Computed values

transition-state theory on r2SCAN+rVV10 gives the reaction Mo(PhEt)2 → C16H19Mo* + H* (by C-H scission; Mo(PhEt)2 = bis(ethylbenzene)molybdenum) at a full inhibitor layer of acetylacetone (enol) (bound by Hacac → C5H7O2* + ½ H2; 3.3 per nm²) on clean (110) surface of molybdenum (supercell area 1.54 nm², p_gas = 10 Pa) (remark: not checked against measurements; assumes that the H is carried off; with estimated vibrations) a log10 of the net turnover frequency in s⁻¹ at 150 °C, neglecting competing reactions of -18.0, a log10 of the net turnover frequency in s⁻¹ at 250 °C, neglecting competing reactions of -15.0 and a log10 of the net turnover frequency in s⁻¹ at 350 °C, neglecting competing reactions of -12.9.
transition-state theory on optB88-vdW//r2SCAN+rVV10 predicts that the reaction [C6H5S]* + MoO2Cl2 → Cl* + [C6H5S]MoO2Cl at a full inhibitor layer of benzenethiol (bound by PhSH + OH* → C6H5S* + H2O; 2.7 per nm²), less one molecule per cell, on amorphous Al2O3 with 7.2 OH per nm² (1.11 nm² cell, gas at 10 Pa) (remark: not checked against measurements; from a constrained structure, not a true saddle; one patch of a glass that a learned potential made; the slab has a lower form; the true top may be higher; with estimated vibrations) has a log10 of the net turnover frequency in s⁻¹ at 250 °C, neglecting competing reactions of 4.2, a log10 of the net turnover frequency in s⁻¹ at 400 °C, neglecting competing reactions of 3.8 and a log10 of the net turnover frequency in s⁻¹ at 550 °C, neglecting competing reactions of 3.2.
transition-state theory on ωB97M-V//r2SCAN+rVV10 gives the reaction OH* + imidazole → N2C3H3* + H2O on a-HfO2 with an OH site density of 6.7 sites/nm² (supercell area 1.19 nm², p_gas = 10 Pa) (remark: r2SCAN+rVV10 missed its lab check on sticking probabilities; an upper limit; one patch of a glass that a learned potential made; other bonds change too; the product can fall back, so it assumes a further step that takes 1 s; with estimated vibrations) a log10 of the net turnover frequency in s⁻¹ at 150 °C, neglecting competing reactions of -5.9, a log10 of the net turnover frequency in s⁻¹ at 250 °C, neglecting competing reactions of -1.5, a log10 of the net turnover frequency in s⁻¹ at 350 °C, neglecting competing reactions of 0.4 and a log10 of the net turnover frequency in s⁻¹ at 450 °C, neglecting competing reactions of 0.9.
transition-state theory on optB88-vdW//r2SCAN+rVV10 gives the reaction O-H* + MoCl5 → O-MoCl4* + HCl at a full inhibitor layer of aniline (bound by aniline + OH* → C6H6N* + H2O; 2.3 per nm²), less one molecule per cell, on hydroxylated m-ZrO2(-111) surface (4.5 bridging OH/nm²) (supercell area 1.33 nm², p_gas = 10 Pa) (remark: not checked against measurements; its electronic state is in doubt; with estimated vibrations) a log10 of the net turnover frequency in s⁻¹ at 250 °C, neglecting competing reactions of 4.1, a log10 of the net turnover frequency in s⁻¹ at 400 °C, neglecting competing reactions of 4.1 and a log10 of the net turnover frequency in s⁻¹ at 550 °C, neglecting competing reactions of 4.0.
transition-state theory on optB88-vdW//r2SCAN+rVV10 gives the reaction [C6H13S]* + Ru(tmm)(CO)3 → [C6H13S]Ru(tmm)(CO)2* + CO (Ru(tmm)(CO)3 = tricarbonyl(trimethylenemethane)ruthenium) at a full inhibitor layer of hexanethiol (bound by HexSH → C6H13S* + ½ H2; 6.1 per nm²), less one molecule per cell, on clean (111) surface of copper (supercell area 1.48 nm², p_gas = 10 Pa) (remark: not checked against measurements; a structure isn't fully relaxed; from a constrained structure, not a true saddle; the final products' energy is unknown; with estimated vibrations) a log10 of the net turnover frequency in s⁻¹ at 150 °C, neglecting competing reactions of -33.8, a log10 of the net turnover frequency in s⁻¹ at 250 °C, neglecting competing reactions of -27.5 and a log10 of the net turnover frequency in s⁻¹ at 350 °C, neglecting competing reactions of -23.1.
transition-state theory on rev-vdW-DF2//r2SCAN+rVV10 gives the reaction [C2H6N]* + Mo(PhEt)2 → [C2H6N]Mo(PhEt)* + PhEt (Mo(PhEt)2 = bis(ethylbenzene)molybdenum) at a full inhibitor layer of bis(dimethylamino)dimethylsilane (bound by SiMe2(NMe2)2 → SiC4H12N* + C2H6N*; 1.1 per nm²) on bare TiN(100) (1.78 nm² cell, gas at 10 Pa) (remark: not checked against measurements; a structure isn't fully relaxed; from a constrained structure, not a true saddle; the true top may be higher; with estimated vibrations) a log10 of the net turnover frequency in s⁻¹ at 150 °C, neglecting competing reactions of -19.1, a log10 of the net turnover frequency in s⁻¹ at 250 °C, neglecting competing reactions of -15.8 and a log10 of the net turnover frequency in s⁻¹ at 350 °C, neglecting competing reactions of -13.5.
transition-state theory on optB88-vdW//r2SCAN+rVV10 gives the reaction O-H* + HfCp(NMe2)3 → O-Hf(C5H5)(NMe2)2* + HNMe2 (HfCp(NMe2)3 = (cyclopentadienyl)tris(dimethylamido)hafnium) at a full inhibitor layer of butylphosphonic acid (bound by BuPO3H2 + OH* → PC4H10O3* + H2O; 3.4 per nm²) on a-SiO2 with an OH site density of 4.1 sites/nm² (supercell area 1.45 nm², p_gas = 10 Pa) (remark: not checked against measurements; from a constrained structure, not a true saddle; one patch of a glass that a learned potential made; the separated products may be too high; the slab has a lower form; the true top may be higher; with estimated vibrations) a log10 of the net turnover frequency in s⁻¹ at 150 °C, neglecting competing reactions of -23.0, a log10 of the net turnover frequency in s⁻¹ at 250 °C, neglecting competing reactions of -19.6 and a log10 of the net turnover frequency in s⁻¹ at 350 °C, neglecting competing reactions of -17.3.
transition-state theory on r2SCAN+rVV10 gives the reaction HfCp(NMe2)3 → C11H22HfN3* + H* (by C-H scission; HfCp(NMe2)3 = (cyclopentadienyl)tris(dimethylamido)hafnium) at a full inhibitor layer of (dimethylamino)trimethylsilane (bound by SiMe3(NMe2) → SiC5H14N* + ½ H2; 1.9 per nm²) on clean (0001) surface of ruthenium (supercell area 1.57 nm², p_gas = 10 Pa) (remark: not checked against measurements; an unconfirmed saddle; assumes that the H is carried off; the inhibitors move aside, over an unknown barrier; with estimated vibrations) a log10 of the net turnover frequency in s⁻¹ at 150 °C, neglecting competing reactions of -9.8, a log10 of the net turnover frequency in s⁻¹ at 250 °C, neglecting competing reactions of -9.3 and a log10 of the net turnover frequency in s⁻¹ at 350 °C, neglecting competing reactions of -8.9.
transition-state theory on ωB97M-V//r2SCAN+rVV10 gives the reaction [C2H3O2]* + RuCp2 → C5H5* + [C2H3O2]Ru(C5H5) (RuCp2 = bis(cyclopentadienyl)ruthenium) at a full inhibitor layer of acetic acid (bound by AcOH + NH2* → C2H3O2* + NH3; 4.3 per nm²) on a-Si3N4 surface bearing 4.3 NH2 groups and 4.3 NH groups per nm² (supercell area 1.16 nm², p_gas = 10 Pa) (remark: not checked against measurements; from a constrained structure, not a true saddle; its edge-sharing tetrahedra may be unusually reactive; one patch of a glass that a learned potential made; the final products' energy is unknown; the slab has a lower form; with estimated vibrations) a log10 of the net turnover frequency in s⁻¹ at 150 °C, neglecting competing reactions of -48.9, a log10 of the net turnover frequency in s⁻¹ at 250 °C, neglecting competing reactions of -39.7 and a log10 of the net turnover frequency in s⁻¹ at 350 °C, neglecting competing reactions of -33.4.
transition-state theory on optB88-vdW//r2SCAN+rVV10 gives the reaction [C5H13O2Si]* + Hf(OtBu)4 → OtBu* + [C5H13O2Si]Hf(OtBu)3* (Hf(OtBu)4 = tetrakis(tert-butoxo)hafnium) at a full inhibitor layer of trimethoxy(propyl)silane (bound by Si(nPr)(OMe)3 → SiC5H13O2* + CH2O* + ½ H2; 2.0 per nm²) on clean (110) surface of tungsten (supercell area 1.48 nm², p_gas = 10 Pa) (remark: not checked against measurements; from a constrained structure, not a true saddle; the final products' energy is unknown; with estimated vibrations) a log10 of the net turnover frequency in s⁻¹ at 150 °C, neglecting competing reactions of -51.8, a log10 of the net turnover frequency in s⁻¹ at 250 °C, neglecting competing reactions of -43.3 and a log10 of the net turnover frequency in s⁻¹ at 350 °C, neglecting competing reactions of -37.5.
transition-state theory on HSE06-D3(BJ)//r2SCAN+rVV10 gives the reaction O-H* + Hf(NMe2)4 → O-Hf(NMe2)3* + HNMe2 (Hf(NMe2)4 = tetrakis(dimethylamido)hafnium) at a full inhibitor layer of 3-hexyne (bound by hexyne + H* → C6H11*; 2.7 per nm²) on amorphous TiO2 with 4.1 OH per nm² (1.46 nm² cell, gas at 10 Pa) (remark: not checked against measurements; an unconfirmed saddle; one patch of a glass that a learned potential made; with estimated vibrations) a log10 of the net turnover frequency in s⁻¹ at 150 °C, neglecting competing reactions of -11.5, a log10 of the net turnover frequency in s⁻¹ at 250 °C, neglecting competing reactions of -10.6 and a log10 of the net turnover frequency in s⁻¹ at 350 °C, neglecting competing reactions of -9.9.
transition-state theory on rev-vdW-DF2//r2SCAN+rVV10 predicts that the reaction HfCl4 → HfCl3* + Cl* at a full inhibitor layer of acetylacetone (enol) (bound by Hacac → C5H7O2* + H*; 2.6 per nm²) on clean C54-TiSi2(001) (supercell area 1.57 nm², p_gas = 10 Pa) (remark: not checked against measurements; an unconfirmed saddle; other bonds change too; the inhibitors move aside, over an unknown barrier; the product can fall back, so it assumes a further step that takes 1 s; the slab has a lower form; with estimated vibrations) has a log10 of the net turnover frequency in s⁻¹ at 150 °C, neglecting competing reactions of -17.4, a log10 of the net turnover frequency in s⁻¹ at 250 °C, neglecting competing reactions of -16.7 and a log10 of the net turnover frequency in s⁻¹ at 350 °C, neglecting competing reactions of -16.2.
transition-state theory on rev-vdW-DF2//r2SCAN+rVV10 predicts that the reaction MoOCl4 → MoCl4* + O* on clean (110) surface of tantalum (supercell area 1.23 nm², p_gas = 10 Pa) (remark: this method missed its lab check on sticking probabilities; a higher saddle may lie on the way; a lower, reacted state exists; with estimated vibrations) has a log10 of the net turnover frequency in s⁻¹ at 150 °C, neglecting competing reactions of 4.2, a log10 of the net turnover frequency in s⁻¹ at 250 °C, neglecting competing reactions of 4.2, a log10 of the net turnover frequency in s⁻¹ at 350 °C, neglecting competing reactions of 4.1 and a log10 of the net turnover frequency in s⁻¹ at 450 °C, neglecting competing reactions of 4.1.
transition-state theory on HSE06-D3(BJ)//r2SCAN+rVV10 gives the reaction O-H* + Hf(NMe2)4 → O-Hf(NMe2)3* + HNMe2 (Hf(NMe2)4 = tetrakis(dimethylamido)hafnium) at a full inhibitor layer of aniline (bound by aniline + OH* → C6H6N* + H2O; 3.6 per nm²) on wz-CoO(0001) with 5.7 bridging OH nm⁻², as a model of the native oxide on cobalt (supercell area 1.40 nm², p_gas = 10 Pa) (remark: not checked against measurements; a product has no bond to the surface, and might desorb; a surface atom is drawn up, over an unknown barrier; with estimated vibrations) a log10 of the net turnover frequency in s⁻¹ at 150 °C, neglecting competing reactions of -15.4, a log10 of the net turnover frequency in s⁻¹ at 250 °C, neglecting competing reactions of -13.9 and a log10 of the net turnover frequency in s⁻¹ at 350 °C, neglecting competing reactions of -12.9.
transition-state theory on ωB97M-V//r2SCAN+rVV10 gives the reaction N-H* + SiH3Cl → N-SiH3* + HCl on a-Si2N2O with mixed termination (1.7 NH2 + 3.4 OH + 3.4 NH per nm²) (supercell area 1.18 nm², p_gas = 10 Pa) (remark: r2SCAN+rVV10 missed its lab check on sticking probabilities; its edge-sharing tetrahedra may be unusually reactive; one patch of a glass that a learned potential made; the adsorbed by-product has given its proton to another atom; the saddle may be that of another motion; the slab has a lower form) a log10 of the net turnover frequency in s⁻¹ at 150 °C, neglecting competing reactions of -4.1, a log10 of the net turnover frequency in s⁻¹ at 250 °C, neglecting competing reactions of -3.4, a log10 of the net turnover frequency in s⁻¹ at 350 °C, neglecting competing reactions of -2.9 and a log10 of the net turnover frequency in s⁻¹ at 450 °C, neglecting competing reactions of -2.5.